Calculated properties

Formula	Symmetry	System	Functional	Remark	Result
barium iron tantalum oxide Ba3FeTa2O9	P-3m1	neutral oxygen monovacancy (next to 2 Ta), 30-atom simulation cell	DFT (r2SCAN)	-	mean radial displacement of the defect's first coordination shell (positive outward) 0.045 angstrom; maximum host-atom displacement Δr_max 0.054 angstrom
Mg5ZnGa4	P4/mmm	neutral Zn-on-Ga antisite (site 2 of 2), 40-atom cell	DFT (r2SCAN)	-	mean radial displacement of the defect's first coordination shell (positive outward) -0.018 angstrom; maximum host-atom displacement Δr_max 0.032 angstrom
intermetallic MnAuZn2	I-4m2	neutral manganese antisite on the zinc site (site 2 of 2), 32-atom simulation cell	DFT (PBEsol)	-	mean radial displacement of the defect's first coordination shell (positive outward) -0.005 angstrom; maximum host-atom displacement Δr_max 0.025 angstrom
chromium selenide Cr3Se8	R-3	neutral selenium monovacancy (4-fold site), 33-atom simulation cell	DFT (PBEsol)	-	mean radial displacement of the defect's first coordination shell (positive outward) -0.055 angstrom; maximum host-atom displacement Δr_max 0.379 angstrom
Pb4SnS4Se	C2/m	neutral sulfur monovacancy (next to 6 Pb), 30-atom simulation cell	DFT (r2SCAN)	-	mean radial displacement of the defect's first coordination shell (positive outward) -0.114 angstrom; maximum host-atom displacement Δr_max 0.278 angstrom
BaSr2Zn	P4mm	neutral Ba-on-Sr antisite (12-fold site), 32-atom cell	DFT (r2SCAN)	-	mean radial displacement of the defect's first coordination shell (positive outward) 0.028 angstrom; maximum host-atom displacement Δr_max 0.042 angstrom
vanadium ditelluride	P-6m2	neutral vanadium monovacancy (site 3 of 3), 36-atom simulation cell	rVV10	-	mean radial displacement of the defect's first coordination shell (positive outward) -0.092 angstrom; maximum host-atom displacement Δr_max 0.205 angstrom
indium gallium aluminum antimonide In2Ga3AlSb6	Pm	neutral aluminum antisite on the gallium site (site 3 of 3), 24-atom simulation cell	DFT (r2SCAN)	-	mean radial displacement of the defect's first coordination shell (positive outward) 0.007 angstrom; maximum host-atom displacement Δr_max 0.011 angstrom
intermetallic La2Ni4InGa3	P-4m2	neutral gallium antisite on the nickel site (site 2 of 3), 30-atom simulation cell	DFT (r2SCAN)	-	mean radial displacement of the defect's first coordination shell (positive outward) 0.085 angstrom; maximum host-atom displacement Δr_max 0.134 angstrom
GeSi2	Fmmm	neutral germanium monovacancy (next to 4 Si), 60-atom simulation cell	DFT (PBEsol)	doubtful: a label or description may not fit the structure that was computed	mean radial displacement of the defect's first coordination shell (positive outward) -0.575 angstrom
Ga3Al2P2As3	Cm	neutral aluminum antisite on the arsenic site (next to 3 Al and 1 Ga), 30-atom simulation cell	DFT (r2SCAN)	-	mean radial displacement of the defect's first coordination shell (positive outward) 0.098 angstrom; maximum host-atom displacement Δr_max 0.152 angstrom
intermetallic Pt3Ag2	P1	neutral silver monovacancy (site 2 of 4), 30-atom simulation cell	DFT (r2SCAN)	-	mean radial displacement of the defect's first coordination shell (positive outward) -0.051 angstrom; maximum host-atom displacement Δr_max 0.172 angstrom